Simulation summary

GaGe6As [I-42m] was studied in HSE06, where its calculated smallest direct band-gap energy Eg,dir equals 0.64 eV.